Calculated properties

## wurtzite GaN (P63mc), Al on Ga's site next to interstitial N, in its lowest form at each charge
DFT-HSE06 results
remark: not checked against measurements
ΔE^f (q = 0, hydrostatic, ΔV/V_0 = -1.5%): 165 meV
ΔE^f (q = 0, hydrostatic, ΔV/V_0 = +1.5%): -164 meV
change in defect formation energy at -2% biaxial strain in the (001) plane for charge state 0: 349 meV
strain-induced shift in formation energy for the lowest-energy defect orientation, uniaxial stress along [100], -1% strain, q = 0: -1 meV
strain-induced shift in formation energy for the lowest-energy defect orientation, uniaxial stress along [100], +1% strain, q = 0: -104 meV

## β-Ga2O3 (C2/m), S atom occupying an O lattice site complexed with a Be atom occupying a Ga lattice site, most favourable atomic arrangement for each defect charge
DFT-HSE06 results
remark: not checked against measurements
variation in defect formation energy with Fermi level at the top of the valence band, charge state -1, isotropic volume change of -1.5%: 44 meV
variation in defect formation energy with Fermi level at the top of the valence band, charge state -1, isotropic volume change of +1.5%: -45 meV
strain-induced shift in formation energy under -2% in-plane biaxial strain on (001), q = -1, E_F = E_VBM: -132 meV
strain-induced shift in formation energy under +2% in-plane biaxial strain on (001), q = -1, E_F = E_VBM: 8 meV
ΔE_f (q = -1, E_F = E_VBM) at -1% strain under uniaxial stress along [100]: -35 meV
ΔE_f (q = -1, E_F = E_VBM) at +1% strain under uniaxial stress along [100]: 30 meV